First-principles data

Crystal	Case	Method	Remark	Length of the new B-N bond in the product [Å]
α-cristobalite SiO2(101) with 4.9 NH2 per nm²	reaction N-H* + BCl3 → N-BCl2* + HCl (first ligand exchange), 1.63 nm² cell	r2SCAN+rVV10	the surface is metastable, as it has a lower form	1.38